Calculated properties

WTeS (C2/m), sheet, 1 layer by PBE+D3(BJ) => hole effective mass m_h* harmonically averaged over directions 1.773 m_e
Si₂CGe(100) surface (Pmn2₁, orthorhombic), t_film = 4.9 Å by PBE => electronic density of states near the Fermi level (within about 0.2 eV) 0.395 states/eV per atom
Pd₆AlBBi (P6̄, hexagonal), neutral native B interstitial, calculated in a cell of 27 atoms by SCAN => electronic density of states near the Fermi level (within about 0.4 eV) 0.269 states/eV per atom
ordered Cd₀.₂₅Hg₀.₇₅Te (P4̄3m, cubic), substitutional Li impurity at the Cd site, 1 of 4 replaced by PBEsol => ΔE_sub -0.35 eV
ordered Mg₀.₅Zn₀.₅O(010) surface (Cm, monoclinic), t_film = 6.6 Å by HSE06@PBE => computed band-gap energy 3.81 eV; vs experimental value: Mg0.5Zn0.5O (alloy): band gap = 4.5 eV (film)
2H-WS₂, substitutional As impurity at the S site, +2.4% biaxial strain in the (0001) plane, 1/16 doping by PBE+D3(BJ) => unit-cell parameter a 3.229 Å, length of lattice vector c 11.96 Å, average distance from the impurity site to the 3 nearest atoms 2.542 Å, relative variation of the volume per atom -0.747 %
zinc-blende GaSb (F-43m), (110) surface, 4.3 Å film by PBE => EA 3.61 eV; vs experimental value: electron affinity = 4.06 eV (single crystal, (110) face, photoelectric threshold minus gap)
ZnSiN2 (P3m1) by PBE (remark: doubtful) => ⟨ε_∞⟩ 6.220